{"compound": "gas-phase reaction Ni(acac)2 → Ni(acac) + acac", "system": "acac: acetylacetonate", "method": "r²SCAN+rVV10//PBE0-D3(BJ)", "remark": "not checked against measurements; a ground state's spin is unsure", "Δ_rH(298 K) [kJ/mol]": 399.1}
{"compound": "the reaction CHCCHCC* → CHCC* + CHC* on Al/Ir-terminated IrAl(110)", "method": "harmonic transition-state theory on RPBE//rev-vdW-DF2", "log10(k_f/s⁻¹) at 200 °C": -10.5, "log10(k_f/s⁻¹) at 300 °C": -6.3, "log10(k_f/s⁻¹) at 400 °C": -3.4, "lg(k_rev/s⁻¹) at 300 °C, site-normalised, unit coverages": 3.2}
{"compound": "SiH3(NiPr2) on fluorinated monoclinic HfO2(001) with F_br at 7.6 nm⁻²", "system": "coverage 0.95 per nm², intact", "method": "r²SCAN+rVV10", "remark": "one of several forms of this termination; the surface is metastable, as it has a lower form", "shortest interfacial H-Hf bond, adsorbate H to substrate Hf [Å]": 2.14, "largest Δr(Si–H) upon adsorption [Å]": 0.037, "largest Δr(Si–N) upon adsorption [Å]": -0.019}
{"compound": "gaseous WBr3", "system": "name: tungsten tribromide", "method": "r²SCAN-D4//ωB97X-D3(BJ)", "remark": "not checked against measurements; a ground state's spin is unsure", "ionization energy (adiabatic) [eV]": 7.79}
{"compound": "amorphous InGaZnO4 of low density (5.24 g/cm³)", "system": "O atom (neighbours Zn at 1.92 Å (which has 3 O), Ga at 1.92 Å (4 O), Zn at 1.99 Å (4 O); 2.44 Å from the defect) at an O vacancy holding one H (charge +1; as H on metal; the missing O was bonded to 2 Ga and 1 Zn; nearest metals Ga at 1.8 Å, Ga at 2.1 Å, Zn at 2.7 Å, In at 3.6 Å and In at 3.9 Å)", "method": "r²SCAN ΔSCF", "remark": "not checked against measurements; a learned potential made the glass; without the cell's charged background, about 0.2 eV higher per unit of positive charge", "XPS chemical shift ΔE_b of the O 1s level relative to its mean in the defect-free film [eV]": 0.20}
{"compound": "molybdenum", "space_group": "Im-3m", "system": "(111) cleavage", "method": "r2SCAN", "remark": "this method missed its lab check; leaves out plastic flow and lattice trapping", "ideally brittle (Griffith) mode I toughness, minimised over crack front orientation [MPa m^0.5]": 1.48, "Griffith K_Ic for the toughest crack-front direction [MPa m^0.5]": 1.49}
{"compound": "gaseous Ru(OMe)2", "system": "name: dimethoxoruthenium", "method": "ωB97M-V//ωB97X-D3(BJ)", "change in anion energy upon geometry optimization from the neutral structure [eV]": -0.13}
{"compound": "amorphous In-Ga-Zn-O (In:Ga:Zn = 1:3:2)", "system": "O atom (bonded to 2 Ga and 1 Zn; 2.85 Å from the defect) at an O vacancy holding one H (charge -1; as H on metal; the missing O was bonded to 3 Ga; nearest metals Ga at 1.6 Å, Ga at 1.8 Å, Ga at 2.1 Å, Ga at 3.4 Å and Ga at 3.6 Å)", "method": "r2SCAN", "remark": "such values missed their lab check; a learned potential made the glass; metals trap two of the electrons, and in HSE06 such forms are almost never as stable as charge +1", "¹⁷O C_Q [MHz]": 4.66, "electric-field-gradient (EFG) asymmetry η": 0.29}
{"compound": "the aqueous equilibrium [Hf(OH)2(H2O)6]²⁺ + C2H2O4 ⇌ [Hf(C2O4)(H2O)6]²⁺ + 2 H2O", "system": "ligand, in any protonation state: oxalate", "method": "DLPNO-CCSD(T)/CBS//B3LYP-D4 plus ωB97M-V/SMD solvation with no outer waters", "remark": "not checked against measurements, and ωB97M-V/SMD's mean absolute error on binding constants is 8.1 log units", "log K at 25 °C": 13.4}
{"compound": "gas-phase dissociative electron attachment e⁻ + GaH2(OEt) → GaH(OEt)⁻ + H", "method": "PBE0-D3(BJ)//ωB97X-D3(BJ)", "remark": "not checked against measurements", "thermochemical reaction threshold ΔE(0 K) [eV]": 1.75}
{"compound": "gaseous SiO(OH)⁺", "system": "singlet, cation of: hydroxooxosilicon", "method": "ωB97X-D3(BJ)", "vibrational wavenumber in the harmonic approximation (mode 1 out of 6, lowest first) [cm-1]": 246, "vibrational wavenumber in the harmonic approximation (mode 2 out of 6, lowest first) [cm-1]": 252, "vibrational wavenumber in the harmonic approximation (mode 3 out of 6, lowest first) [cm-1]": 397, "vibrational wavenumber in the harmonic approximation (mode 4 out of 6, lowest first) [cm-1]": 993, "vibrational wavenumber in the harmonic approximation (mode 5 out of 6, lowest first) [cm-1]": 1478, "vibrational wavenumber in the harmonic approximation (mode 6 out of 6, lowest first) [cm-1]": 3791}
{"compound": "amorphous HfO2 film on amorphous Al2O3", "system": "Hf atom (bonded to 5 O at 1.96 to 2.09 Å; 1.0 Å into the amorphous HfO2 from the interface) in a stack", "method": "PBEsol ΔSCF on HSE06 geometries", "remark": "atoms' shifts narrowly missed their lab check; one small model of the interface; the frozen core made Hf's shifts 21% too large in test molecules", "ΔBE(Hf 4f) vs. the amorphous HfO2 interior mean [eV]": 0.22, "Hf 4f BE shift due to initial-state effects, relative to the average BE inside the a-HfO2 layer [eV]": 0.01, "ΔBE(Hf 4f) from final-state screening (vs. a-HfO2 interior average) [eV]": 0.21}